Computed values

ωB97X-D3(BJ) predicts that gaseous SeCl(NH2)⁺ (doublet, cation of: amidochloroselenium) has a selenium–chlorine distance of 2.078 Å, a selenium–nitrogen distance of 1.749 Å and a Cl–Se–N angle of 99 deg. ωB97X-D3(BJ) gives gaseous SeCl(NHMe)⁻ (doublet, in loosely held pieces, anion of: chloro(methylamido)selenium) a selenium–chlorine distance of 4.589 Å and a selenium–nitrogen distance of 1.764 Å. ωB97X-D3(BJ) gives gaseous SeCl(SH)⁻ (doublet, anion of: chloro(sulfanyl)selenium) a selenium–chlorine distance of 2.667 Å, a selenium–sulfur distance of 2.226 Å and a Cl–Se–S angle of 144 deg. PBE0-D3(BJ) predicts that gaseous SeCl(SH) has a Se-Cl internuclear separation (center-ligand) of 2.181 Å, a Se-S internuclear separation (center-ligand) of 2.148 Å, an intrinsic atomic orbital partial charge on the central selenium of 0.24 e and a Bader partial charge on the Se centre of 0.44 e. ωB97X-D3(BJ) predicts that gaseous SeCl(OMe) (name: chloro(methoxo)selenium) has a selenium–chlorine distance of 2.161 Å, a selenium–oxygen distance of 1.760 Å and a Cl–Se–O angle of 100 deg.